| formula | symmetry | case | method | remark | result |
|---|---|---|---|---|---|
| Mn5Ir | No. 189 | (10-10)-oriented surface, slab thickness = 15.1 Å | r2SCAN | - | calculated energy gap 0.00 eV |
| MnCo5Zn2 | No. 139 | (100)-oriented surface, slab thickness = 8.0 Å | r2SCAN | - | net spin moment 1.50 Bohr magnetons per atom |
| Au2In3 | - | (0001)-oriented film, ca. 13 Å thick, outermost indium exchanged for copper | r2SCAN | - | electron work function 4.94 eV |
| Sc2Co3Si | P63/mmc | (10-10) surface, 12.9 Å film | PBEsol | - | density of states within about 0.2 eV of the Fermi energy 1.006 states/eV per atom |
| In2Sb4O8BrCl | I4/mmm | - | optB88-vdW | - | mean atomic volume 16.3 Å³ per atom |
| MgPdGa | No. 187 | neutral V_Pd defect, calculated in a cell of 36 atoms | PBEsol | - | density of states within about 0.4 eV of the Fermi energy 0.336 states/eV per atom |
| NiAg2Cu4 | No. 160 | (11-20)-oriented surface, slab thickness = 5.3 Å | WC | - | density of states within about 0.2 eV of the Fermi energy 0.586 states/eV per atom; spin polarisation of the electronic states near the Fermi level -33.98 %; largest on-site spin moment 0.508 μ_B |
| Ra2ScWO6 | No. 225 | - | HSE03 | - | density of states within about 0.4 eV of the Fermi energy 0.264 states/eV per atom |
| C14 TiCr2 | P63/mmc | (10-10) surface, 8.4 Å film | LDA | doubtful: it includes the strain energy of another functional's geometry | surface formation energy 3.26 J/m² |
| Ba4In2O | P21/m | C substituting for O, 1 in 4 | PBEsol | - | density of states within about 0.4 eV of the Fermi energy 0.832 states/eV per atom |
| Ni6In2N | Fm-3m | (111) surface, 13.0 Å film | N12 | - | density of states within about 0.2 eV of the Fermi energy 0.737 states/eV per atom |
| CsLiTlBi | No. 160 | neutral V_Li defect, vs. pure elements, 32 atoms/cell | PET-OMat-S+D3(BJ) (machine-learned potential) | - | formation energy 0.98 eV |